DFT results

Task: estimate the DD-PBE0 result for H at an interstitial site in amorphous In-Ti oxide (In:Ti = 5:1 at. ratio) (remark: a learned potential made the glass; not checked against measurements; single trapped electrons weren't searched, and may be lower in hybrids).
Answer: standard deviation over samples of the transition level (+1/-1, between each charge's most stable site, counting only the hydride at -1) 0.11 eV and standard deviation over samples of the transition level (+1/-1, between each charge's most stable site) 0.04 eV

Q: What does DFT-r2SCAN give for a-In-Sn-Zn-O (In:Sn:Zn = 4:1:1) containing an H_i defect (remark: a learned potential made the glass; not checked against measurements; the RPA puts such levels lower in energy)?
A: The standard deviation over samples of the transition level (+1/-1, between each charge's most stable site, counting only the hydride at -1) is 0.10 eV.

Q: What does DFT-r2SCAN give for H at an interstitial site in amorphous In-Sn oxide (In:Sn = 9:1 at. ratio) (remark: a learned potential made the glass; not checked against measurements; the RPA puts such levels lower in energy; some of its traps are shallow in r2SCAN, and may ionise in a larger cell)?
A: The standard deviation over samples of the transition level (+1/-1, between each charge's most stable site) is 0.05 eV.

Q: What does DFT-HSE06 give for H at an interstitial site in amorphous In-Si oxide (In:Si = 14:1 at. ratio) (remark: a learned potential made the glass; not checked against measurements; the RPA puts such levels lower in energy; some of its traps are shallow in r2SCAN, and may ionise in a larger cell)?
A: The standard deviation over samples of the transition level (+1/-1, between each charge's most stable site) is 0.14 eV.